LiNaSe2Zn in P3m1
functional: r²SCAN
mean atomic volume: 20.8 Å^3/atom

3R-NbS2, at 4 GPa
functional: MS2
DOS near E_F (about ±0.2 eV): 0.876 states/eV per atom
Fermi velocity averaged over the Fermi surface: 2.495 10⁵ m/s

Cl12ReTe2 in P-1, +1.2% uniaxial strain along [001]
functional: B1WC
magnetization M: 0.20 μB/atom

Cs2F4O2Te in I4/mmm, at 2 GPa
functional: HSE06
calculated energy band gap: 5.34 eV

Al3Ir2Ru4Ti3 in P-3m1, on the lattice of Ti3Ru4Ni2Al3
functional: PBEsol
mean nearest-neighbour distance: 2.552 Å
mean Ir-site bond distance (CN = 8): 2.602 Å

Ga2SSe2 in Cc
functional: PET-OMat-S (machine-learned potential)
remark: without LO-TO splitting
highest phonon wavenumber at q = 0 (without LO–TO splitting): 368 cm^-1

Ge4Ni3Pt2 in P3m1
functional: MACE-MPA-0 (machine-learned potential)
G_VRH: 44.78 GPa
aggregate Young's modulus Y (VRH): 121.5 GPa
C11: 195.1 GPa
C12: 123.1 GPa
C13: 98.27 GPa
C33: 239.8 GPa

CaPbSn2Te4 in Imma, Imma order with 62% unlike pairs
functional: PBEsol
configurational energy (P2/m ordering taken as zero): 1.769 meV atom⁻¹

AlCo2Cu4 in C2/m, -3% biaxial strain in the (001) plane
functional: PET-OMat-S (machine-learned potential)
energy difference ΔE with respect to the unstrained lattice: 15.67 meV atom⁻¹
half-trace of the in-plane stress tensor (compression negative): -6.909 GPa

CuPPt5 in P4/mmm, +1.5% biaxial strain in the (001) plane, other dimensions held
functional: PBEsol
DOS near E_F (about ±0.2 eV): 0.822 states/eV per atom
energy difference ΔE with respect to the unstrained lattice: 10.77 meV atom⁻¹
half-trace of the in-plane stress tensor (compression negative): 7.654 GPa

NNi8 in Fm-3m
functional: LDA
DOS near E_F (about ±0.2 eV): 1.419 states/eV per atom
degree of spin polarisation around E_F: -36.80 %
highest spin magnetic moment among all atomic sites: 0.567 μB

Ba2TcO4 in I4/mmm
functional: LAK
remark: doubtful: it includes the strain energy of another functional's geometry
heat of formation: -2.53 eV atom⁻¹